At the DFT (r2SCAN) level, orthorhombic Sc₈TaSbS₄ (space group Amm2) shows a cell volume per atom of 20.7 A^3/atom.
At the BLYP level, Ru2PtCuAl2 (space group Cmmm) shows a cell volume per atom of 14.3 A^3/atom.